Computed values

With r²SCAN ΔSCF on r²SCAN+rVV10 geometries, we obtain for a surface Ru atom (bonded to 9 Ru, and to C of the adsorbate; 0.1 Å above the adsorbate-free surface's top heavy atom) beside reacted COS (split into CO (on Ru) and S (on Ru)) on pristine ruthenium (0001) substrate (adsorbate coverage of 0.99 per nm²) (remark: its lab check passed, but had no case like this; other products may be lower) a core-level Ru 3d5/2 binding energy (from the Fermi level, calibrated to one measured line) of 279.93 eV, a core-level Ru 3d5/2 binding-energy shift (relative to the substrate's own line) of -0.06 eV, an initial-state part of the Ru 3d5/2 shift (relative to the substrate's own line) of -0.23 eV and a final-state (screening) part of the Ru 3d5/2 shift (relative to the substrate's own line) of 0.17 eV.
Calculations on an N atom (in C9H17HfN2; bonded to 2 C and Hf) of the adsorbed product of the step HfCp(NMe2)3 → Hf(C5H5)(NMe2)2* + NMe2* on bare Si(100), with buckled dimers (p(2×2)) (coverage 0.85 per nm²) with PBEsol ΔSCF on r²SCAN+rVV10 geometries (remark: not checked against measurements; the product may have lower forms) yield a core-level N 1s binding-energy shift (relative to N bonded to 2 C and Hf in gaseous HfCp(NMe2)3) of 0.40 eV.
Calculations on the reaction O-H* + SiMe3Cl → O-SiMe3* + HCl (SiMe3Cl = chlorotrimethylsilane) on a-HfO$_2$ (6.7 OH/nm²) (1.19 nm² surface unit cell) with r²SCAN+rVV10 (remark: one patch of a glass that a learned potential made) yield a H-Cl distance at the transition state (a bond that the reaction forms) of 2.22 Å, a Si-O distance at the transition state (a bond that the reaction forms) of 2.04 Å, a O-H distance at the transition state (a bond that the reaction breaks) of 0.97 Å, a Si-Cl distance at the transition state (a bond that the reaction breaks) of 2.36 Å, a lower bound on the transition state's imaginary frequency of 113 cm-1 and a zero-point correction to the transition-state energy (relative to the separated reactants) of 0.02 eV.
With LAK ΔSCF on r²SCAN geometries, we obtain for an O atom (of a hydroxyl; neighbours Ga at 1.89 Å (which has 4 O), Ga at 2.05 Å (5 O); H at 1.008 Å; 1.01 Å from the defect) at interstitial H (charge -1; as a hydroxyl; nearest metals Ga at 2.3 Å, Ga at 2.5 Å, Ga at 2.6 Å, Zn at 3.1 Å and Zn at 3.1 Å) in a-GaZnO (Ga:Zn = 1:2) (remark: a learned potential made the glass; metals trap two of the electrons, and in HSE06 such forms are almost never as stable as charge +1; without the cell's charged background, about 0.2 eV higher per unit of positive charge) a core-level O 1s binding-energy shift (relative to its element's mean in the defect-free film) of 1.41 eV.
With HSE06-D3(BJ)//r²SCAN+rVV10, we obtain for tetrakis(dimethylamido)zirconium adsorbed on a full inhibitor layer of bis(dimethylamino)dimethylsilane (bound by SiMe2(NMe2)2 + H* → SiC4H12N* + C2H7N; 2.1 per nm²) on amorphous SiO2 with 4.1 OH per nm² (1.45 nm² cell) (remark: not checked against measurements; one patch of a glass that a learned potential made; the slab has a lower form) a molecular adsorption energy (negative if bound) of -0.77 eV.
Calculations on a Ga atom (bonded to 4 O; 3.54 Å from the defect) at an O vacancy (charge +2; the missing O was bonded to 2 In and 1 Ga; nearest metals Ga at 1.9 Å, In at 2.4 Å, In at 2.6 Å, Ga at 3.5 Å and Ga at 3.5 Å) in a-InGaZnO$_4$ (cooling rate 270 K/ps) with r2SCAN meta-GGA (remark: not checked against measurements; a learned potential made the glass; without the cell's charged background, about 0.2 eV higher per unit of positive charge; with the core hole its sign may differ) yield an initial-state Ga 1s binding-energy shift (relative to its element's mean in the defect-free film) of 0.69 eV and an initial-state Ga 1s binding-energy shift (relative to the same atom without the defect) of 0.03 eV.
Calculations on the gas-phase dissociative ionization e⁻ + MoO2F2 → MoO2F⁺ + F + 2 e⁻ with B2GP-PLYP-D3(BJ)//ωB97X-D3(BJ) (remark: not checked against measurements) yield a thermochemical threshold energy at 0 K of 14.99 eV.
Calculations on Zn at the Σ17 (410)[001] symmetric tilt grain boundary in fcc Cu (substituting for Cu, 1.26 solute atoms per nm²) with PBEsol + Landauer transport (remark: the same calculation in r2SCAN missed its lab check on pure metals' clean boundaries; may not be converged) yield a specific resistance added to the clean boundary's of -0.010 fΩ m², a specific resistance of 0.118 fΩ m², a mean electron reflection probability of 11.8 % and a Landauer conductance per area of 1.004 ×10¹⁵ S/m².